Calculated properties

Crystal, Symmetry, Case, Functional, Result
W2S3Se, -, "2D sheet, strained +0.75% along both in-plane axes", Stillinger-Weber (force field), energy relative to the unstrained structure 1.564 meV/atom; average in-plane stress (tensile positive) 1.124 N/m
CdZn4S3Se2, R3m, -, PET-MAD-S 1.6 (machine-learned potential), isotropic shear modulus μ (Hill approximation) 26.58 GPa; isotropic Young's modulus in the Voigt–Reuss–Hill (VRH) scheme 70.19 GPa; C11 101.8 GPa; C12 48.46 GPa; C13 40.66 GPa; C33 123.2 GPa